{"formula": "a-InGaZnO4 (cooling rate 270 K/ps)", "case": "O atom (bonded to 1 In, 1 Ga and 1 Zn at 1.82 to 2.11 Å), melt-quench model no. 6, without defects", "xc": "HSE06 on r2SCAN geometries", "remark": "such values missed their lab check; a learned potential made the glass", "oxygen-17 quadrupolar coupling C_Q [MHz]": 5.63}
{"formula": "amorphous In-Ga-Zn-O (In:Ga:Zn = 2:1:1)", "case": "O atom (bonded to 2 In and 2 Zn at 2.03 to 2.25 Å), melt-quench model no. 4, without defects", "xc": "r²SCAN", "remark": "such values missed their lab check; a learned potential made the glass", "oxygen-17 quadrupolar coupling C_Q [MHz]": 3.04, "ηQ": 0.82}
{"formula": "amorphous Ga2O3", "case": "O atom (bonded to 4 Ga at 1.91 to 2.04 Å), defect-free, quenched sample 3", "xc": "r2SCAN with semicore states", "remark": "such values missed their lab check; a learned potential made the glass", "oxygen-17 quadrupolar coupling C_Q [MHz]": 2.24}
{"formula": "amorphous In-Ga-Zn-O (In:Ga:Zn = 4:2:3)", "case": "O atom (bonded to 1 In, 1 Ga and 1 Zn; 3.74 Å from the defect) at an O vacancy (charge +2; the missing O was bonded to 1 Ga and 2 Zn; nearest metals Zn at 2.0 Å, Ga at 2.1 Å, Zn at 2.3 Å, In at 3.5 Å and Ga at 3.6 Å)", "xc": "LAK on r2SCAN geometries", "remark": "such values missed their lab check; a learned potential made the glass; the sign means little, as η is near 1", "oxygen-17 quadrupolar coupling C_Q [MHz]": 4.50}